First-principles data

Ag4Ir3W(SO4)8 (#2) by r2SCANh (remark: the magnetic order is undecided) => net magnetization 0.06 μB/atom
Ca3Ag2Sn (Cmcm) by r²SCAN => net magnetization 0.00 μB/atom
Zr2TiN (P63/mmc) by r²SCAN (remark: the magnetic order is undecided) => net magnetization 0.00 μB/atom
LiZnSb (#186) by HSE06+D3 => net magnetization 0.00 μB/atom
TbPt4Ag (#65) by r²SCAN (remark: 4f moments left out) => net magnetization 0.00 μB/atom
AgGeSiAs3 (#8) by HSE => net magnetization 0.00 μB/atom
Ca5TeS4 (I4/mmm) by r²SCAN => net magnetization 0.00 μB/atom
CsCl-type TmAu by r²SCAN (remark: 4f moments left out) => net magnetization 0.00 μB/atom
Ca2PdIn3 (#8) by r²SCAN => net magnetization 0.00 μB/atom
YFeSi2 (#63) by r²SCAN => net magnetization 0.00 μB/atom
Sc3SbO (#221) by r2SCAN+rVV10 => net magnetization 0.00 μB/atom
LiEr3Ir2 (P-3m1) by r²SCAN (remark: 4f moments left out) => net magnetization 0.00 μB/atom